Calculated properties

formula, symmetry, functional, result
BaNp2N4, Fd-3m, r2SCAN, average atomic basin volume of barium from Bader analysis 27.7 Å³; average atomic basin volume of neptunium from Bader analysis 17.1 Å³; average atomic basin volume of nitrogen from Bader analysis 15.8 Å³
La2Ni3Ir, R-3m, r2SCAN, average atomic basin volume of lanthanum from Bader analysis 19.1 Å³; average atomic basin volume of nickel from Bader analysis 14.2 Å³; average atomic basin volume of iridium from Bader analysis 20.7 Å³
SrCa3Sn12, P4/mmm, r2SCAN, average atomic basin volume of strontium from Bader analysis 18.6 Å³; average atomic basin volume of calcium from Bader analysis 14.5 Å³; average atomic basin volume of tin from Bader analysis 30.9 Å³
Y(CN2)F, Cmcm, r2SCAN, average atomic basin volume of yttrium from Bader analysis 12.5 Å³; average atomic basin volume of carbon from Bader analysis 5.2 Å³; average atomic basin volume of nitrogen from Bader analysis 14.3 Å³; average atomic basin volume of fluorine from Bader analysis 12.5 Å³
CoNi2PdAl4, R-3m, r2SCAN, average atomic basin volume of cobalt from Bader analysis 18.5 Å³; average atomic basin volume of nickel from Bader analysis 17.2 Å³; average atomic basin volume of palladium from Bader analysis 22.4 Å³; average atomic basin volume of aluminum from Bader analysis 6.0 Å³
C22H26Br2CuN2O4, P-1, r2SCAN+rVV10, average atomic basin volume of nitrogen from Bader analysis 11.6 Å³; average atomic basin volume of hydrogen from Bader analysis 6.2 Å³; average atomic basin volume of copper from Bader analysis 11.0 Å³; average atomic basin volume of carbon from Bader analysis 9.4 Å³; average atomic basin volume of oxygen from Bader analysis 15.3 Å³; average atomic basin volume of bromine from Bader analysis 33.6 Å³
La3Pd4Al2, C2/m, r2SCAN, average atomic basin volume of lanthanum from Bader analysis 23.4 Å³; average atomic basin volume of palladium from Bader analysis 25.7 Å³; average atomic basin volume of aluminum from Bader analysis 14.5 Å³
BaPt3In2, P6/mmm, r2SCAN, average atomic basin volume of barium from Bader analysis 25.1 Å³; average atomic basin volume of platinum from Bader analysis 23.8 Å³; average atomic basin volume of indium from Bader analysis 16.9 Å³